Within r2SCAN meta-GGA, Pca21-phase HfO2 doped with 6.25% Gd and 3.12% Ti (cation-site basis) and containing 1.56% compensating O vacancies (O-site basis) (stress-free, one quasi-random Hf29Gd2TiO63 cell, uniform polarization reversal with the polar and spacer layers swapping roles) (remark: the same calculation in r2SCAN+rVV10 missed its lab check; another path to the same state is lower; real films switch at far lower fields) is found to have a forward-switching intrinsic Ec, from the steepest gradient of the energy–polarization path of 11.3 MV/cm and a homogeneous-switching coercive field from the path's steepest slope, backward of 11.1 MV/cm.

polar o-HfO2 co-doped with cation-site La (12.5%) and anion-site F (6.25%) (stress-free, one quasi-random Hf28La4O60F4 cell, uniform polarization reversal with oxygen crossing the cation planes, through Pbcm) was studied in r2SCAN meta-GGA (remark: the same calculation in r2SCAN+rVV10 missed its lab check; real films switch at far lower fields), where its forward-switching intrinsic Ec, from the steepest gradient of the energy–polarization path equals 17.7 MV/cm and its homogeneous-switching coercive field from the path's steepest slope, backward equals 16.0 MV/cm.

polar orthorhombic (Pca21) Hf0.5Zr0.5O2 with Gd on 6.25% of the cation sites and compensating vacancies on 1.56% of the O sites ((111) film at +3% biaxial strain, one quasi-random Hf15Zr15Gd2O63 cell, uniform polarization reversal with oxygen crossing the cation planes, through Pbcm) was studied in DFT-LDA (remark: the same calculation in r2SCAN+rVV10 missed its lab check; real films switch at far lower fields), where its forward-switching intrinsic Ec, from the steepest gradient of the energy–polarization path equals 20.4 MV/cm and its homogeneous-switching coercive field from the path's steepest slope, backward equals 19.1 MV/cm.

Within DFT (PBEsol), Lu-doped wurtzite GaN with Lu on 16.7% of cation sites ((0001) film at +3% biaxial strain, one quasi-random Ga40Lu8N48 cell, uniform polarization reversal through the layered hexagonal structure) (remark: the same calculation in r2SCAN+rVV10 missed its lab check; real films switch at far lower fields) is found to have a forward-switching intrinsic Ec, from the steepest gradient of the energy–polarization path of 24.9 MV/cm and a homogeneous-switching coercive field from the path's steepest slope, backward of 25.1 MV/cm.